DFT results

According to r²SCAN, the Mössbauer hyperfine parameters of 119Sn in Sn3Au8Sr2Ba in #12 has a mean IS (vs. CaSnO3 or SnO2) of 1.98 mm/s.
At the r²SCAN level, the 119Sn Mössbauer spectrum of LaIrSn2 in Cmcm shows a mean IS (vs. CaSnO3 or SnO2) of 1.71 mm/s.
According to r²SCAN, the Mössbauer hyperfine parameters of 119Sn in Sn6Ir4Y in #121 has a mean IS (vs. CaSnO3 or SnO2) of 1.70 mm/s.
According to r²SCAN, the Mössbauer hyperfine parameters of 119Sn in Sn5In12Mg2 in #12 has a mean IS (vs. CaSnO3 or SnO2) of 2.61 mm/s.